DFT results

Q: What does DFT-r2SCAN give for Bi3PtRhSb (C2/m, no. 12) (nonmagnetic calculation)?
A: The shear modulus is 13 GPa and the Young's modulus is 35 GPa.

Task: estimate the DFT-r2SCAN result for CrRu3 (P63/mmc).
Answer: shear modulus 147 GPa and Young's modulus 366 GPa